Simulation summary

Crystal	Theory	Remark	Result
film of hexagonal NbB2(0001) on hexagonal Re(0001)	r2SCAN+rVV10	-	work of separation 5.52 J/m²; shortest distance across 2.62 Å; contact potential -0.51 eV
film of α-MoB(001) on half-Heusler NdPdBi(100)	r2SCAN+rVV10	this method failed a lab check: work of separation	work of separation 2.05 J/m²